First-principles data

Calculations on BaAu2S2 (space group I41/amd, #141) with DFT (PBE) yield a net magnetic moment μ of 0.00 μB per atom.

With r2SCAN+rVV10, we obtain for CsLiMnTe2 (space group I-4m2, #119) a maximum magnetic moment on an individual atom of 4.32 Bohr magnetons, a μ0M of 0.00 T and an energy by which FM order is favored over the best competing order of -79 meV per magnetic atom.

With r2SCAN+rVV10, we obtain for EuBiO4 (space group P2/c) (element: Bi) a Vzz(Bi) of -19.53 10²¹ V/m², an asymmetry parameter of the electric field gradient at the bismuth site of 0.25, an absolute value of the ²⁰⁹Bi quadrupole coupling eQV_zz/h of 199.3 MHz and a highest Bi-209 NQR transition frequency of 33.1 MHz.

With r2SCAN+rVV10, we obtain for ZnBeB2O5 (space group P-1, #2) a shear modulus of 40 GPa and a Young modulus of 103 GPa.

Calculations on Sc2Ni3Si6 (space group Cmmm) with DFT (PBE) yield a ρ of 4.51 g/cc, a cohesive energy per atom of 5.18 eV/atom and a N(EF) of 0.25 per eV per atom.

With DFT (r2SCAN), we obtain for Yb2O2Se (space group P-3m1) (remark: the magnetic order is undecided) a maximum magnetic moment on an individual atom of 0.82 Bohr magnetons, a μ0M of 0.25 T, an absolute value of the spin polarization at EF of 84 % and an energy by which FM order is favored over the best competing order of 4 meV per magnetic atom. Experimentally, it has an ordered moment of 1.6 μB (for Yb, 1.5 K).

With r2SCAN+rVV10, we obtain for Li2SiS3 (space group Cmc21, #36) a formation energy from the elements of -1.21 eV/atom.

Calculations on KNaLu2O4 (space group R-3m, #166) with r2SCANh yield an average volume per atom of 14.1 Å^3/atom.

With DFT (r2SCAN), we obtain for CsHgF3 (space group P4/mmm, #123) a ρ of 6.68 g/cc, an energy above the lowest-energy combination of other phases of 46 meV per atom and a cohesive energy per atom of 2.91 eV/atom.

Calculations on RuC3O4Br2 (space group Cm, #8) with r2SCAN+rVV10 yield a net magnetic moment μ of 0.00 μB per atom.

With DFT (r2SCAN), we obtain for BaFeO2F (space group P4/mmm, #123) a formation energy from the elements of -2.64 eV/atom.

With DFT (r2SCAN), we obtain for SmZnSb2 (space group P4/nmm, #129) an average volume per atom of 25.3 Å^3/atom.

With DFT (PBE), we obtain for Mg6Pd (space group Cmcm, #63) a B0 of 47 GPa.

With DFT (r2SCAN), we obtain for Li3SiBO5 (space group P1, #1) a net magnetic moment μ of 0.00 μB per atom.

Calculations on La2GaAlO6 (space group C2/m, #12) with DFT (r2SCAN) yield a high-frequency dielectric constant ε∞ (r2SCAN) of 4.49.

Calculations on NaAg2AlF6 (space group R-3, #148) with hybrid DFT (HSE06) yield a calculated E_gap of 4.46 eV.